DFT results

formula  space group  case  method  remark  result
B2Al3NP4  R3m, rhombohedral  -  PET-MAD-S 1.6 (machine-learned potential)  -  lowest zone-center optical phonon frequency (negative if imaginary) 92.14 cm-1
ordered Hf0.2Ti0.8W  P4/mmm, tetragonal  -  SevenNet-0 (machine-learned potential)  -  lowest zone-center optical phonon frequency (negative if imaginary) 39.38 cm-1
Cu8Ru  I4/mmm, tetragonal  -  PBEsol  -  lowest zone-center optical phonon frequency (negative if imaginary) 143.3 cm-1
Cd3Zn4SSe6  Cm  -  PET-OMat-S (machine-learned potential)  -  lowest zone-center optical phonon frequency (negative if imaginary) 38.98 cm-1
Cs2La2TeSe3  P3m1  -  SevenNet-l3i5 (machine-learned potential)  -  lowest zone-center optical phonon frequency (negative if imaginary) 24.25 cm-1
Au3Cu7  C2/m, monoclinic  -  PBEsol  -  lowest zone-center optical phonon frequency (negative if imaginary) 67.20 cm-1
CdCrRh2  P4/mmm  -  PET-OMat-S (machine-learned potential)  -  lowest zone-center optical phonon frequency (negative if imaginary) 94.61 cm-1
C26H17F2NO4  P-1  -  rVV10  -  lowest zone-center optical phonon frequency (negative if imaginary) 33.22 cm-1
CIN  Pmmn, orthorhombic  -  SevenNet-l3i5+D3(BJ) (machine-learned potential)  doubtful: it relaxed to a cell whose proportions differ from the given one's by over 8%  lowest zone-center optical phonon frequency (negative if imaginary) 33.88 cm-1
Cr7Ge  Pm-3, cubic  -  PET-OMat-S (machine-learned potential)  -  lowest zone-center optical phonon frequency (negative if imaginary) 152.2 cm-1
InSiO3  P-31m  -  SevenNet-l3i5 (machine-learned potential)  -  lowest zone-center optical phonon frequency (negative if imaginary) 66.33 cm-1
USb2O6  P-3m1, trigonal  -  r2SCAN  -  lowest zone-center optical phonon frequency (negative if imaginary) -102.5 cm-1; average ε∞ 8.005; directionally averaged long-wavelength refractive index 2.829
Au2GaSb2  Cmc21  -  r2SCAN  -  lowest zone-center optical phonon frequency (negative if imaginary) 28.18 cm-1
Zr4Ni5Pt3Sn4  P-43m, cubic  -  PBEsol  -  lowest zone-center optical phonon frequency (negative if imaginary) -60.86 cm-1
BeCu3O4  P-43m, cubic  -  HSE03+SOC  -  lowest zone-center optical phonon frequency (negative if imaginary) -67.82 cm-1
Fe2PtMn3Ni2  R3m, rhombohedral  -  PET-OMat-S (machine-learned potential)  -  lowest zone-center optical phonon frequency (negative if imaginary) 42.18 cm-1
UBi2O6  P-3m1  +1% biaxial strain in the (0001) plane  PBEsol  -  lowest zone-center optical phonon frequency (negative if imaginary) 65.03 cm-1; average ε∞ 7.815; directionally averaged long-wavelength refractive index 2.796; Δn (ne − no) -0.043
ordered NaCdP0.5Sb0.5  R3m, rhombohedral  -  PET-OMat-S (machine-learned potential)  -  lowest zone-center optical phonon frequency (negative if imaginary) 51.49 cm-1
HfTi3SiC2  Cmcm, orthorhombic  -  PBEsol  -  lowest zone-center optical phonon frequency (negative if imaginary) 65.43 cm-1
Sc4Co3  R-3m  -  SevenNet-0 (machine-learned potential)  -  lowest zone-center optical phonon frequency (negative if imaginary) 63.56 cm-1
Ca3NbFe2S9  P-3m1, trigonal  -  PBEsol  -  lowest zone-center optical phonon frequency (negative if imaginary) -148.3 cm-1
C7H5Bi  Pc, monoclinic  -  PET-OMAD-S+D3(BJ) (machine-learned potential)  -  lowest zone-center optical phonon frequency (negative if imaginary) 19.15 cm-1
VFe2Sn3  Cmmm, orthorhombic  -  PET-OMat-S (machine-learned potential)  -  lowest zone-center optical phonon frequency (negative if imaginary) 77.53 cm-1
Cd3Zn3SSe5  Cm, monoclinic  -  Stillinger-Weber (force field)  -  lowest zone-center optical phonon frequency (negative if imaginary) 63.91 cm-1